First-principles data

TiN(100) [Fm-3m] grown on ScN(100) [Fm-3m] by r2SCAN+rVV10 (remark: this method failed a lab check: work of separation) → work of separation 1.06 J/m²
Sn(100) [I4₁/amd] grown on PdAs₂(111) [Pa-3], lattice match 2 by r2SCAN+rVV10 → work of separation 1.63 J/m², shortest distance across 2.62 Å, contact potential -0.433 eV